Calculated properties

Compound	Symmetry	System	observed	Functional	Remark	Result
hexagonal InTe (indium telluride)	P6$_3$/mmc, No. 194	-	-	DFT-LDA	-	average DOS within approximately ±0.2 eV of the Fermi level 0.364 states/eV per atom
Nb2CN	P4/nmm	+4.5% uniaxial strain along [001]	-	DFT (PBEsol)	-	average DOS within approximately ±0.2 eV of the Fermi level 0.476 states/eV per atom
TiAl	Cmmm	on the lattice of MoAl	-	DFT (PBEsol)	-	average DOS within approximately ±0.2 eV of the Fermi level 1.066 states/eV per atom
tetragonal TiTaO$_4$ (titanium tantalum oxide)	P$\bar{4}$m2, No. 115	P = 12 GPa	-	DFT (PBEsol)	-	average DOS within approximately ±0.2 eV of the Fermi level 0.728 states/eV per atom; spin polarisation in the vicinity of the Fermi level 79.65 %; largest local magnetic moment (spin contribution) 0.650 μ_B
Ag2HgO2	I4/mmm	-	-	DFT (PBE)	-	average DOS within approximately ±0.2 eV of the Fermi level 0.279 states/eV per atom
AlNbAs2Cl2	P2/m	on the lattice of AlNbAs2Br2	-	PBE+D3(BJ)	-	average DOS within approximately ±0.2 eV of the Fermi level 0.453 states/eV per atom
trigonal SnSi$_2$Ge$_3$	P3m1, No. 156	uniaxially strained by -2% along [0001]	-	optB88-vdW	-	average DOS within approximately ±0.2 eV of the Fermi level 0.028 states/eV per atom
monoclinic Zr$_5$CN$_4$	C2/m, No. 12	ε$_{biax}$ = +1% in the (100) plane	-	r2SCAN meta-GGA	-	average DOS within approximately ±0.2 eV of the Fermi level 0.289 states/eV per atom; total energy per atom referenced to zero strain 3.681 meV atom⁻¹; average in-plane stress (σ$_{xx}$ + σ$_{yy}$)/2 (tensile > 0) 5.013 GPa
NaLaAl2Ge2	Pmm2, orthorhombic	-	-	r2SCAN meta-GGA	-	average DOS within approximately ±0.2 eV of the Fermi level 0.342 states/eV per atom
tetragonal SrLaFe$_2$O$_6$ (strontium lanthanum iron oxide)	P4/mmm, No. 123	uniaxially strained by +2% along [001]	-	optB88-vdW	-	average DOS within approximately ±0.2 eV of the Fermi level 0.305 states/eV per atom; spin polarisation in the vicinity of the Fermi level -47.09 %; largest local magnetic moment (spin contribution) 2.704 μ_B
monoclinic BaSc$_2$ZrS$_4$ (barium scandium zirconium sulfide)	C2/m, No. 12	+1.5% (001) biaxial strain, out-of-plane dimension fixed	-	WC	-	average DOS within approximately ±0.2 eV of the Fermi level 0.430 states/eV per atom
WHfSe$_4$ (tungsten hafnium selenide)	-	ultrathin sheet	-	DFT (PBE)	-	average DOS within approximately ±0.2 eV of the Fermi level 0.525 states/eV per atom
cubic Hg$_3$Sb$_2$P$_4$	P$\bar{4}$3m, No. 215	-	-	rVV10	doubtful	average DOS within approximately ±0.2 eV of the Fermi level 0.148 states/eV per atom
tetragonal KLaRu$_2$O$_6$ (potassium lanthanum ruthenium oxide)	P4/mmm, No. 123	shear strain of +4.5% between the [100] and [001] directions	-	DFT (PBE)	-	average DOS within approximately ±0.2 eV of the Fermi level 0.704 states/eV per atom; total energy per atom referenced to zero strain 5.325 meV atom⁻¹; shear stress τ 3.059 GPa
simple cubic Sn	-	-	-	DFT-LDA	doubtful	average DOS within approximately ±0.2 eV of the Fermi level 0.555 states/eV per atom
trigonal HfMoN$_2$ (hafnium molybdenum nitride)	P$\bar{3}$m1, No. 164	uniaxially strained by +1.5% along [1$\bar{1}$00]	-	r2SCAN meta-GGA	-	average DOS within approximately ±0.2 eV of the Fermi level 0.326 states/eV per atom
In2GaS4	P3m1	-	-	DFT-LDA	-	average DOS within approximately ±0.2 eV of the Fermi level 0.423 states/eV per atom
rhombohedral Zr$_2$CN	R$\bar{3}$m, No. 166	-	-	r2SCAN meta-GGA	-	average DOS within approximately ±0.2 eV of the Fermi level 0.241 states/eV per atom; average v$_F$ 8.516 10⁵ m/s
B2 RuTa	Pm$\bar{3}$m, No. 221	-	-	DFT (PBE)	-	average DOS within approximately ±0.2 eV of the Fermi level 1.555 states/eV per atom; average v$_F$ 3.016 10⁵ m/s
Be3AlPBi2	P-6m2	at 2 GPa	-	WC	-	average DOS within approximately ±0.2 eV of the Fermi level 0.236 states/eV per atom
rhombohedral TaZrCSi	R3m, No. 160	P = 3 GPa	-	DFT (PBE)	-	average DOS within approximately ±0.2 eV of the Fermi level 0.631 states/eV per atom; average v$_F$ 4.127 10⁵ m/s
monoclinic Ni-Cu compound Ni$_2$Cu$_3$	C2/m, No. 12	ε$_{biax}$ = -1% in the (001) plane	-	revPBE	doubtful	average DOS within approximately ±0.2 eV of the Fermi level 0.752 states/eV per atom
orthorhombic Nb-V-W compound Nb$_2$VW$_3$	Cmmm, No. 65	-	-	rev-vdW-DF2	-	average DOS within approximately ±0.2 eV of the Fermi level 0.675 states/eV per atom
Nb	Im-3m	-	shear modulus 37.5 GPa (bcc, polycrystal, 298 K), Young's modulus 103 GPa (bcc, 298 K), C11 246 GPa (cubic, single crystal, 298 K), C12 132 GPa (single crystal, 298 K)	revPBE	-	average DOS within approximately ±0.2 eV of the Fermi level 1.555 states/eV per atom; average v$_F$ 5.456 10⁵ m/s; Hill shear modulus 27.26 GPa; Hill-averaged Young's modulus 77.50 GPa; elastic constant C$_{11}$ 235.6 GPa; elastic constant C$_{12}$ 129.3 GPa
gamma-AgMgSb	-	ε$_{biax}$ = +2.4% in the (001) plane	-	r2SCAN meta-GGA	-	average DOS within approximately ±0.2 eV of the Fermi level 0.127 states/eV per atom; total energy per atom referenced to zero strain 4.333 meV atom⁻¹; average in-plane stress (σ$_{xx}$ + σ$_{yy}$)/2 (tensile > 0) 1.180 GPa
B2 FeTi	-	-	-	r2SCAN meta-GGA	-	average DOS within approximately ±0.2 eV of the Fermi level 0.188 states/eV per atom; average v$_F$ 5.999 10⁵ m/s
rutile WO2	P42/mnm	-	-	RPBE	-	average DOS within approximately ±0.2 eV of the Fermi level 0.270 states/eV per atom
MnFePtPd5	Pmmm	on the lattice of MnFePtNi5	-	DFT (PBE)	doubtful	average DOS within approximately ±0.2 eV of the Fermi level 1.715 states/eV per atom
trigonal HgSiN$_2$	P3m1, No. 156	+2.4% (11$\bar{2}$0) biaxial strain, out-of-plane dimension fixed	-	DFT (PBE)	doubtful	average DOS within approximately ±0.2 eV of the Fermi level 0.133 states/eV per atom; total energy per atom referenced to zero strain 14.64 meV atom⁻¹
MoRuSe2Te2	P2/m	-	-	DFT-LDA	-	average DOS within approximately ±0.2 eV of the Fermi level 0.465 states/eV per atom
hexagonal MoTaS$_2$Se$_2$	P$\bar{6}$m2, No. 187	-	-	LAK	-	average DOS within approximately ±0.2 eV of the Fermi level 0.418 states/eV per atom
Ba2BiTaO6	P4/mmm	-	-	DFT (PBE)	-	average DOS within approximately ±0.2 eV of the Fermi level 0.083 states/eV per atom